According to HSE, La on the Hf site complexed with Ta on the Hf site in HfO2 (#29) (remark: the host may rearrange around La_Hf–Ta_Hf(+2); the host may rearrange around La_Hf(+1)) has an E_bind (energy cost of separating the pair) for La_Hf^+1 + Ta_Hf^+1 -> (La_Hf-Ta_Hf)^+2 of 0.03 eV.

According to HSE, In on Ga's site next to interstitial O in β-Ga2O3 (C2/m) has an E_bind (energy cost of separating the pair) for In_Ga^0 + O_i^+1 -> (In_Ga-O_i)^+1 of -0.10 eV, an E_bind (energy cost of separating the pair) for In_Ga^0 + O_i^0 -> (In_Ga-O_i)^0 of -0.10 eV and an E_bind (energy cost of separating the pair) for In_Ga^0 + O_i^-2 -> (In_Ga-O_i)^-2 of 0.34 eV.

According to HSE, Al on the Si site complexed with B on the Si site in hafnon (HfO4Si) (remark: Al_Si–B_Si can rearrange into a lower defect) has an E_bind (energy cost of separating the pair) for Al_Si^-1 + B_Si^+1 -> (Al_Si-B_Si)^0 of 0.72 eV, an E_bind (energy cost of separating the pair) for Al_Si^-1 + B_Si^0 -> (Al_Si-B_Si)^-1 of 0.03 eV and an E_bind (energy cost of separating the pair) for Al_Si^-1 + B_Si^-1 -> (Al_Si-B_Si)^-2 of -0.26 eV.

According to HSE, In on the Ga site complexed with Si on the Ga site in wurtzite GaN (#186) has an E_bind (energy cost of separating the pair) for E_F at the VBM of 0.09 eV, an E_bind (energy cost of separating the pair) for E_F at midgap of 0.09 eV, an E_bind (energy cost of separating the pair) for E_F at the CBM of 0.09 eV and an E_bind (energy cost of separating the pair) for neutral defects of 0.09 eV.

At the PBE0 level, interstitial F next to interstitial H in monoclinic ZrO2 (P21/c) (remark: F_i–H_i can rearrange into a lower defect; the host may rearrange around F_i(0); F_i can rearrange into a lower defect) shows an E_bind (energy cost of separating the pair) for F_i^0 + H_i^+1 -> (F_i-H_i)^+1 of 0.29 eV.

At the HSE level, Sr on the La site complexed with Sr on the La site in A-La2O3 (remark: the host may rearrange around Sr_La–Sr_La(0)) shows an E_bind (energy cost of separating the pair) for Sr_La^0 + Sr_La^0 -> (Sr_La-Sr_La)^0 of 1.37 eV.

According to r²SCAN, Zr on Si's site next to a vacancy of O in α-quartz SiO2 (P3221) (remark: Zr_Si–v_O(+2) may not be converged) has an E_bind (energy cost of separating the pair) for Zr_Si^0 + V_O^+2 -> (Zr_Si-V_O)^+2 of 1.79 eV.

According to PBE0, Hf on the Al site complexed with La on the Al site in sapphire (Al2O3) (remark: some electrons of Hf_Al–La_Al(-2) may be the host's own; the host may rearrange around Hf_Al–La_Al(-2); some electrons of Hf_Al(-2) may be the host's own) has an E_bind (energy cost of separating the pair) for Hf_Al^-2 + La_Al^0 -> (Hf_Al-La_Al)^-2 of 0.77 eV.